Calculated properties

At the EV93 level, tetragonal Cr2NiCu (P4/mmm) shows an average DOS within approximately ±0.4 eV of the Fermi level of 0.983 states/eV per atom and a maximum spin magnetic moment on a single atom of 1.834 μ_B.

According to r²SCAN, monoclinic In4CuO7 (C2/m) (at 16 GPa) has an average DOS within approximately ±0.4 eV of the Fermi level of 0.060 states/eV per atom.

At the r²SCAN level, Sc6Ag2Ga3Sn (I4mm) shows an average DOS within approximately ±0.4 eV of the Fermi level of 0.697 states/eV per atom.

At the r²SCAN level, triclinic ordered Sr0.25Ca1.75Ni (P1) shows an average DOS within approximately ±0.4 eV of the Fermi level of 0.786 states/eV per atom.